Computed values

Crystal & Space group & System & Method & Remark & Result \\
\hline
Cd4ZnSe2Te3 & C2 & Sb substituting for Te (site 3 of 3), 1 in 9 & LDA & doubtful & total magnetic moment per cell 0.003 μ_B; maximum atom-resolved spin moment 0.001 μ_B \\
PtRh2 & P-3m1 & V_Pt[0], 27-site supercell, μ_Pt at the Pt-rich limit & HSE06 & doubtful: it includes the strain energy of another functional's geometry & E_form 1.4 eV \\
ZnPd4Sr2P3 & C222 & Au_Pd (site 1 of 3), on 1 of 12 sublattice sites & OFR2 & - & DOS near E_F (about ±0.4 eV) 0.464 states/eV per atom \\
Nb2Pt & I4/mcm & (101) surface, 12.0 Å film & HSE06 & - & work function φ 4.3 eV \\
MoVSb4 & Cm & Bi_Sb (next to 2 Mo, 3 Sb and 1 V), on 1 of 24 sublattice sites & PBEsol & - & DOS near E_F (about ±0.4 eV) 0.535 states/eV per atom \\
La8SbP3Te4 & R-3m & Se_P, on 1 of 6 sublattice sites & r2SCAN & - & substitution energy -0.7 eV \\
CoAsO4 & Imma & - & PBEsol & - & Debye temperature (elastic) 606.8 K \\
Cu2V6TiTa3 & R3m & - & r2SCAN & - & formation energy per atom 0.0 eV per atom \\